RPBE on rescaled r²SCAN geometries predicts that interstitial phosphorus (P$_\text{i}$) diffusion in orthorhombic nickel monosilicide (Pnma, no. 62) (in its equilibrium configuration P kicks out a host Ni atom and occupies its site) (remark: not checked against measurements; reaching this path from the most stable site may cost more) has a migration barrier for diffusion in three dimensions (without zero-point energy) of 1.64 eV and a migration barrier for diffusion in three dimensions (with zero-point energy from r2SCAN) of 1.62 eV.
r²SCAN+rVV10 predicts that a C atom (bonded to 2 H and 2 C; one of 2 alike) of intact adsorbed BuSH on CoSi$_{2}$(111) without adsorbates, its outer trilayer consisting of one Co plane between two Si planes (adsorption density 0.91 nm⁻²) has a bond length C-H of 1.10 Å, a shortest bond length C-C of 1.52 Å, a longest bond length C-C of 1.53 Å and a height above the adsorbate-free surface's top heavy atom of 3.8 Å.
ωB97M-V//ωB97X-D3(BJ) predicts that the gas-phase oxidative addition PtCl2(CO) + HCl → PtHCl3(CO) has a Eckart tunneling factor at the highest transition state (100 °C) of 1.3, a Eckart tunneling factor at the highest transition state (200 °C) of 1.2, a Eckart tunneling factor at the highest transition state (300 °C) of 1.1 and a Eckart tunneling factor at the highest transition state (400 °C) of 1.1.
HSE06 predicts that hydrogen-occupied oxygen vacancy (one H) in a-In-Ga-Zn-O, metal atomic ratio In:Ga:Zn = 10:1:1 (site average) (remark: a learned potential made the glass; not checked against measurements) has a reaction energy per H of filling the vacancy from H2 gas (negative if favourable) (charge 0 when empty and +1 when filled, Fermi level at the conduction band minimum) of -0.57 eV and a reaction energy per H of filling the vacancy from H2 gas (negative if favourable) (charge +2 when empty and +1 when filled, Fermi level at the conduction band minimum) of -0.03 eV.
DD-PBE0 gives a-In-Ga-O (In:Ga = 1:2) containing an H_i defect (180-atom supercell, sample 1, E$_{F}$ at the CBM, referenced to ½H$_{2}$) (remark: a learned potential made the glass; not checked against measurements; includes a lasting rearrangement of the glass) a formation energy at the most stable site (charge -1, as a hydroxyl beside two trapped electrons) of -0.68 eV.
r2SCAN predicts that an In atom (neighbours O at 2.02, 2.07, 2.10 and 2.56 Å; nearest metal Zn at 2.97 Å; 1.99 Å from the defect) with the most spin in its sphere at an O vacancy (charge +1; the missing O was bonded to 3 In and 1 Zn; nearest metals Zn at 1.9 Å, In at 2.0 Å, In at 2.4 Å, In at 2.7 Å and Zn at 3.5 Å) in amorphous oxide with a metal composition of In:Ga:Zn = 2:1:1 (remark: a learned potential made the glass; this form is never the stable one in HSE06) has a net s spin on the atom (in its PAW sphere) of 0.069 electrons, a net p spin on the atom (in its PAW sphere) of 0.076 electrons and a net d spin on the atom (in its PAW sphere) of 0.007 electrons.
rev-vdW-DF2 gives CH$_{2}$C(C)CHO/Ru(10$\bar{1}$5) a net Bader charge on the adsorbate of -1.00 e, a work function change on adsorption (one adsorbate per 1.35 nm²) of 0.06 eV and a highest harmonic wavenumber of the adsorbate of 3065 cm-1.
r2SCAN predicts that interstitial Co in BN (F-43m) (in the lowest form on its migration path) (remark: a rival form or path lies close; not checked against measurements) has a relaxation volume (charge 0) of 16.5 Å³.
transition-state theory on CCSD(T)//PBE0-D3(BJ) with Lindemann falloff predicts that the gas-phase reaction NCCHO → HCN + CO (remark: the same calculation in ωB97M-V missed its lab check on main-group rates) has a log10 of the rate constant in s⁻¹ (300 °C, in 100 Pa of N2) of -11.6.
PBE0-D3(BJ)//ωB97X-D3(BJ) predicts that the gas-phase dissociative ionization e⁻ + CuH(dmap) → Cu(dmap) + H⁺ + 2 e⁻ (dmap: 1-dimethylamino-2-propoxo) (remark: not checked against measurements) has a thermochemical threshold energy at 0 K of 16.01 eV.
ωB97M-V without VV10//ωB97X-D3(BJ) predicts that gaseous PdF2 (name: palladium difluoride) (remark: a ground state's spin is unsure) has a dipole moment of 0.00 D.
B2GP-PLYP-D3(BJ)//ωB97X-D3(BJ) gives the gas-phase dissociation InBr3(NCMe) → InBr2(NCMe) + Br (NCMe: acetonitrile) (remark: not checked against measurements) a bond dissociation energy at 0 K of 3.43 eV.